Crystal & Space group & Case & Theory & Remark & Result \\
\hline
In-Ga-Zn oxide (amorphous, 1:3:2 metal atomic ratio) & - & In atom (neighbours O at 2.05, 2.12, 2.13, 2.17 and 2.29 Å; nearest metal Ga at 3.06 Å; 5.7 Å from the defect) at an O vacancy (charge +1; the missing O was bonded to 2 Ga and 2 Zn; nearest metals Zn at 1.4 Å, Ga at 1.8 Å, Zn at 2.3 Å, Ga at 2.3 Å and Ga at 3.4 Å) & HSE06 on r²SCAN geometries & a learned potential made the glass; this form is never the stable one in HSE06 & N$_s$↑ − N$_s$↓ in the atom's PAW sphere 0.001 electrons; on-site p spin magnetisation within the PAW radius 0.000 electrons; d-orbital spin population in the atom's PAW sphere 0.000 electrons \\
β-Si$_3$N$_4$(0001) with surface group densities of 6.0 nm⁻² for NH$_2$ and 6.0 nm⁻² for NH & - & etch step (*N)2(*NH)SiF + HF(g) → (*N)2SiF2···*NH2 (HF adding across the Si-N back bond (to *NH); biaxially strained by +4%), 1.62 nm² cell & r²SCAN+rVV10 & - & vibrational zero-point correction to ΔE‡ with respect to the pre-reaction adsorption complex 0.03 eV; zero-point energy correction to the TS energy with respect to the isolated reactants 0.10 eV; zero-point energy correction to the adsorption energy prior to reaction 0.06 eV; zero-point vibrational energy (ZPVE) contribution to the reaction energy from isolated reactants to product 0.14 eV \\
wurtzite AlN & P63mc & Ge on Al's site next to interstitial N, charge 0, atom: Al with 5 N at 1.91 to 2.03 Å, 2.0 Å from the defect & DFT (r2SCAN) & - & ground-state Bader charge of Al 2.44 e; Bader charge difference Δq of Al (defective minus pristine crystal) 0.03 e \\
the gas-phase dissociation SbBr → Sb + Br & - & - & r²SCAN-D4//ωB97X-D3(BJ) & not checked against measurements & D_0 2.76 eV \\
Al(N(CH3)2)(CH3) adsorbed on Mo(111) & - & - & rev-vdW-DF2 & - & shortest Al-Mo distance (adsorbate Al, surface Mo) 2.67 Å; shortest C-Mo distance (adsorbate C, surface Mo) 2.28 Å; shortest N-Mo distance (adsorbate N, surface Mo) 2.25 Å; intramolecular Al–C bond length of the adsorbed species 2.21 Å; intramolecular Al–N bond length of the adsorbed species 1.95 Å; intramolecular C–N bond length of the adsorbed species 1.48 Å \\
the intermediate in the aqueous oxidation of the Si-Si bond of SiF-Si under the dimer of a nine-atom cage cut from Si(100) and capped with H (a cluster model of silicon) by peracetic acid & - & 3 further explicit waters, etchant at 1 mol/L, multistep oxidation; at this point: adduct & ωB97M-V/SMD//B3LYP-D4 & - & WBI(Si–Si_leaving) 0.93; central Si atomic charge (IAO) 0.72 e; IAO charge on the leaving Si 0.18 e; Wiberg bond index of the newly formed Si–O bond 0.33 \\
tetragonal copper dialuminide & I4/mcm & phosphorus trapped by the copper vacancy, P next to 2 Cu and 8 Al, including the vacancy's formation, P taken from P2 gas, removed Cu referred to the pure element & r²SCAN+rVV10 on rescaled r²SCAN geometries & not checked against measurements & solution energy without ZPE correction -0.14 eV; dissolution energy with r2SCAN zero-point correction -0.12 eV \\
amorphous InGaZnO4 (cooled at 270 K/ps) & - & In atom (bonded to 6 O; to 5 O without the defect; 3.00 Å from the defect) at interstitial H (charge -1; as a hydroxyl; nearest metals In at 2.5 Å, In at 2.5 Å, In at 2.8 Å, Zn at 2.8 Å and In at 3.0 Å) & DFT (r2SCAN) & not checked against measurements; a learned potential made the glass; metals trap two of the electrons, and in HSE06 such forms are almost never as stable as charge +1; without the cell's charged background, about 0.2 eV higher per unit of positive charge; with the core hole its sign may differ & initial-state contribution to the In 1s binding energy shift from the average over In atoms in the defect-free film -0.52 eV; change in the atom's initial-state In 1s binding energy on introducing the defect -0.11 eV \\
the reaction SiBrCl* → SiBr* + Cl* on Si-terminated NbSi2(10-12) & - & - & optB88-vdW//rev-vdW-DF2 & the same calculation in rev-vdW-DF2 missed its lab check & transition-state energy relative to the adsorbed reactant 0.24 eV \\
CO⁺ + FeH$_2$ + 2e⁻ fragmentation channel of gas-phase FeH$_2$(CO) under electron impact & - & - & r²SCAN-D4//ωB97X-D3(BJ) & not checked against measurements; a ground state's spin is unsure & reaction threshold energy from thermochemistry at 0 K 14.75 eV \\
m-hafnia & - & Mo$_\text{Hf}$, charge -1, spin 3/2, about C1 symmetry, nucleus: Mo with 6 O at 2.02 to 2.24 Å, part of the defect and with the most spin & DD-PBE0 on HSE06 geometries & not checked against measurements & quadrupole coupling constant e²qQ/h of ⁹⁵Mo -0.85 MHz \\
TiAl & P4/mmm & randomly placed Al atoms on Ti sites, 11.8 per 100 lattice sites, or 24% of the Ti sites & DFT (PBEsol) & - & density 3.68 g/cm^3; volumetric strain with respect to the ideal crystal with an equal number of sites (error bar of at least 0.5 percentage points) -0.1 % \\
the reaction cyclo[C(CH2)CCCCHCH]* → cyclo[C(CH)CCCCHCH]* + H* on Ru(10-15) & - & - & optB88-vdW//rev-vdW-DF2 & the same calculation in rev-vdW-DF2 missed its lab check & transition-state energy relative to the adsorbed reactant 0.79 eV \\
alpha-Al2O3 & R-3c & S on O's site, net spin 1 μB at charge +3 and 0 μB at charge +2, in a metastable form at charge +3 & DD-r²SCAN & one charge is never the lowest (negative U) & configuration coordinate displacement ΔQ for the +3/+2 transition 2.71 amu^½ Å; peak atomic displacement for the +3/+2 charge-state pair 0.36 Å \\
polar o-ZrO$_2$ with 3.12% of the cations replaced by Mg and 1.56% of the O sites left vacant as compensation & - & (111) film at -2% biaxial strain, one quasi-random Zr31MgO63 cell, single domain, axis 1 the long one and 3 along the polarization as counted from fluorite & DFT (PBEsol) & not checked against measurements & C44 78 GPa; C55 83 GPa; C66 116 GPa \\
Si–N bond rupture upon H$_2$SO$_4$ attack on the silicon nitride model compound Si(NH$_2$)$_3$-NH$_2$ in aqueous media & - & 3 further explicit waters, etchant at 1 mol/L, its parts already together, associative path & ωB97M-V/SMD//B3LYP-D4 & this method missed its lab check; the change with temperature is unreliable; ωB97M-V's Si-N barriers are far below those from measured etch rates & overall free-energy barrier ΔG‡ (80 °C, largest climb from the reactants or any earlier minimum, even an off-pathway one) 42.1 kJ mol⁻¹; decadic logarithm of the Eyring–Polanyi rate per bond in s⁻¹ at 80 °C with the pre-formed etchant complex at 1 mol dm⁻³ 6.6; overall free-energy barrier ΔG‡ (160 °C, largest climb from the reactants or any earlier minimum, even an off-pathway one) 40.2 kJ mol⁻¹; decadic logarithm of the Eyring–Polanyi rate per bond in s⁻¹ at 160 °C with the pre-formed etchant complex at 1 mol dm⁻³ 8.1 \\
process LaI$_3$(g) + e⁻ → LaI$_2$(g) + I⁺(g) + 2e⁻ & - & - & ωB97M-V//ωB97X-D3(BJ) & not checked against measurements; includes a large, rough spin-orbit shift & reaction threshold energy from thermochemistry at 0 K 14.22 eV \\
gaseous Ca(OH) & - & name: hydroxocalcium & r²SCAN-D4//ωB97X-D3(BJ) & not checked against measurements & VIE 5.43 eV; adiabatic ionisation energy 5.36 eV; vertical EA 0.64 eV; adiabatic electron affinity (EA_a) 0.67 eV; vertical electron detachment energy of the anion 0.69 eV \\
breaking of the Ge-Si bond in a cluster model of SiGe, Ge(SiH$_3$)F$_2$-SiH$_3$, on reaction with HF in the aqueous phase & - & 3 further explicit waters, etchant at 1 mol/L, direct path with no adduct & LC-ωPBE-D3(BJ)/SMD//B3LYP-D4 & this method missed its lab check; ωB97M-V's barriers for Ge and SiGe are far above those from measured etch rates & maximum Gibbs energy rise from the reactants or any minimum to a later transition state at 25 °C 173.2 kJ mol⁻¹; lg(k/s⁻¹) per bond from Eyring theory at 25 °C and c(etchant) = 1 mol/L -17.5 \\
Mg/Zr co-substituted wurtzite AlN with cation-site fractions of 16.7% Mg and 16.7% Zr & - & (0001) film at +2% biaxial strain, one quasi-random Al32Mg8Zr8N48 cell & DFT (r2SCAN) & not checked against measurements & a lattice parameter 3.312 Å; lattice constant c 4.940 Å \\
isolated I⁰–Tl⁰ atom pair & - & lowest electronic state found, spin-unrestricted & scalar-relativistic r²SCAN & - & ⟨S^2⟩ at 0.4 Å separation 6.01; ⟨S^2⟩ at 0.45 Å separation 6.01; ⟨S^2⟩ at 0.5 Å separation 2.01; ⟨S^2⟩ at 0.6 Å separation 6.01; ⟨S^2⟩ at 0.7 Å separation 2.00; ⟨S^2⟩ at 0.8 Å separation 6.01 \\
Ru grown pseudomorphically on the clean (100) surface of cubic TaN & - & - & rev-vdW-DF2 & the same calculation in r2SCAN+rVV10 missed its lab check on wetting; depends on the slab's thickness, as the crystal is unstable; includes a change of the substrate itself; a soft, vacancy-free slab, unlike the real crystal; the slab's layers can slide, which moves energies by 0.2 eV & energy change per atom on transferring metal from its unstrained bulk to monolayer 1 (negative when it wets) 0.95 eV; Δγ = (E$_{ML}$/sub − E$_{sub}$ − N E$_{bulk}$)/A 1.58 J/m2; binding energy per atom of the first monolayer relative to free atoms (positive = bound) 6.21 eV \\
gaseous NbEtF4 & - & name: ethyltetrafluoroniobium & ωB97M-V//ωB97X-D3(BJ) & - & Nb 4d weight in the excess-electron MO of the relaxed anion 75 %; F 2p weight in the excess-electron MO of the relaxed anion 15 %; portion of the geometry-optimised anion's extra-electron orbital falling outside the shells occupied in the free atoms 7 %; r.m.s. radius of the attached electron's orbital in the geometry-optimised anion 1.4 Å \\
Ta(NH$_3$)Br$_2$ adsorbed on the N-terminated (10$\bar{1}$1) surface of ε-TaN & - & - & rev-vdW-DF2 & some starts fell apart, so it may be short-lived & Bader net charge Q$_{ads}$ 0.35 e; work function change upon adsorption at one adsorbate per 1.12 nm² -0.88 eV; highest harmonic wavenumber of the adsorbate 3447 cm-1 \\